DFT results

At the r2SCAN+rVV10 level, tris(cyclopentadienyl)lanthanum adsorbed on a full inhibitor layer of butanethiol (bound by BuSH → C4H9S* + ½ H2; 5.6 per nm²) on clean TiN(100) surface (1.78 nm² supercell) (remark: the reference layer relaxed to a lower form) shows a minimum interatomic distance between La of the adsorbed molecule and H of the inhibitor layer of 2.83 Å, a La height of the precursor above the pristine layer's top heavy atom of 3.3 Å and a net Bader charge of the adsorbed molecule of 0.00 e.